Compound, Case, Functional, Remark, Thermodynamic threshold (T = 0 K) [eV]
gas-phase dissociative ionization e⁻ + ZnEt2(thf) → ZnEt(thf) + C2H5⁺ + 2 e⁻, thf: tetrahydrofuran, B2GP-PLYP-D3(BJ)//ωB97X-D3(BJ), not checked against measurements, 10.95